ωB97M-V//r2SCAN+rVV10 gives H2/Si(100)-(2×1)-H (one H bonded to each dimer atom) (coverage 0.85 per nm², intact) (remark: not checked against measurements) an electronic adsorption energy ΔE_ads, exothermic negative of -0.08 eV.